First-principles data

Calculations on β-ferrous sulfate with vdW-DF3-opt2 yield a formation energy of -1.31 eV/atom. When FeSO4 (phase not stated) is measured, the formation enthalpy is -928.4 kJ/mol, or -1.604 eV/atom (298 K).

With PET-OMat (a learned potential that was trained on PBE), at its own relaxed structure and not DFT's, we obtain for AlB2-type lutetium diboride a formation energy of -0.68 eV/atom.

Calculations on potassium tetracyanomercurate (K2Hg(CN)4) in Fd-3m, no. 227 with revPBE yield a formation energy of 0.05 eV/atom. Experimentally, it has a formation enthalpy of -32.2 kJ/mol.

Calculations on Ga2GeNa2S6 in Fdd2, no. 43 with r²SCAN+D3 yield a formation energy of -0.97 eV/atom.

With RPBE, we obtain for CaCuO7P2 in P21/c, no. 14 a formation energy of -2.02 eV/atom.

With r²SCANh, we obtain for I6Pb5S2 in C2/m, no. 12 a formation energy of -0.75 eV/atom.

With PBE0, we obtain for AsCNb2 MAX phase in P63/mmc, no. 194 a formation energy of -0.81 eV/atom.

Calculations on bixbyite gadolinium oxide with rVV10 yield a formation energy of -3.67 eV/atom. In experiments on it, the formation enthalpy is -1819.6 kJ/mol (298.15 K).